Within RPBE-D3//r²SCAN+rVV10, butanal adsorbed on α-cristobalite SiO2(101) with 2.4 OSiMe3 and 2.4 OH per nm² (coverage 0.61 × 10¹⁴ cm⁻², molecular state) (remark: not checked against measurements; distant slab atoms move, so it may depend on the cell's size; one of several forms of this termination; at best metastable, as a reacted form is lower in r2SCAN+rVV10) is found to have an adsorption energy (negative if bound) of -0.64 eV.